amorphous form of InGaZnO4, O atom (bonded to 3 In and 1 Zn; 3.44 Å from the defect) at an O vacancy holding one H (charge -1; as H on metal; the missing O was bonded to 1 In, 2 Ga and 1 Zn; nearest metals Ga at 1.8 Å, Ga at 2.1 Å, In at 2.3 Å, Zn at 2.4 Å and In at 3.7 Å)
functional: DFT (r2SCAN)
remark: not checked against measurements; a learned potential made the glass; metals trap two of the electrons, and in HSE06 such forms are almost never as stable as charge +1; without the cell's charged background, about 0.2 eV higher per unit of positive charge; with the core hole its sign may differ
O 1s binding energy shift without final-state effects, relative to the O average in the defect-free film: 0.08 eV
initial-state chemical shift of the O 1s XPS binding energy from the same atom's defect-free value: 0.16 eV